DFT results

r²SCAN+rVV10 predicts that Au<sub>3</sub>La<sub>4</sub>Sb<sub>8</sub> (space group P-4m2) has a states at the Fermi level of 0.30 per eV per atom.